At the AM05 level, CuGaBr4 [I-4] (remark: doubtful) shows a harmonic mean of the directional hole effective masses of 2.337 m0.

According to rVV10, TaNbI$_{6}$Br$_{2}$ [#5] (remark: doubtful: the gap is so narrow that the bands may be inverted) has a harmonic mean of the directional hole effective masses of 0.718 m0.

At the r2SCAN meta-GGA level, delafossite AgInO$_{2}$ [#166] (sheared by +3.6% between the [11-20] and [0001] axes) (remark: doubtful) shows a harmonic mean of the directional hole effective masses of 1.252 m0.

According to DFT-LDA, CdMnS2 [Cm] (+1% biaxial strain in the (100) plane) (remark: doubtful) has a harmonic mean of the directional hole effective masses of 0.698 m0.

At the HLE16 level, Si6H14O5 [C2] (at 3 GPa) (remark: doubtful) shows a harmonic mean of the directional hole effective masses of 4.155 m0.

At the SCAN level, C$_{18}$H$_{10}$Cl$_{2}$N$_{2}$ [#14] shows a harmonic mean of the directional hole effective masses of 3.556 m0.

At the r2SCAN+rVV10 level, Sn$_{2}$H$_{2}$Cl$_{4}$ [#14] (P = 1 GPa) shows a harmonic mean of the directional hole effective masses of 1.709 m0.

At the r2SCAN meta-GGA level, CuCd$_{2}$GaS$_{4}$ [#121] (-1.5% uniaxial deformation along [001]) shows a harmonic mean of the directional hole effective masses of 0.710 m0, an E$_{strained}$ − E$_{unstrained}$ of 0.674 meV/atom and a uniaxial stress (tension positive) of -0.644 GPa.

At the rev-vdW-DF2 level, PbMgSe2 [Pmmn] shows a harmonic mean of the directional hole effective masses of 0.217 m0, a Voigt–Reuss–Hill shear modulus of 10.76 GPa, a Young's modulus (Voigt–Reuss–Hill average) of 28.07 GPa and an isotropic Poisson ratio (VRH) of 0.305.

At the PBEsol+SOC level, KLaSSe [#160] shows a harmonic mean of the directional hole effective masses of 0.709 m0.

According to EV93, scheelite-type LuVO$_{4}$ [#88] has a harmonic mean of the directional hole effective masses of 2.256 m0.

According to rMS-RPBEl, NaLiPb$_{2}$S$_{3}$ [#8] (remark: doubtful) has a harmonic mean of the directional hole effective masses of 0.396 m0.

At the PBEsol+D3 level, Cd$_{3}$Zn$_{2}$S$_{3}$Te$_{2}$ [#119] (remark: doubtful) shows a harmonic mean of the directional hole effective masses of 0.249 m0.

At the rev-vdW-DF2 level, BiS$_{2}$ [#12] shows a harmonic mean of the directional hole effective masses of 0.318 m0.

According to N12, SnSi3Te8 [C2] has a harmonic mean of the directional hole effective masses of 0.441 m0.

At the r2SCAN+rVV10+SOC level, C$_{10}$H$_{6}$Te$_{2}$ [#2] shows a harmonic mean of the directional hole effective masses of 2.238 m0.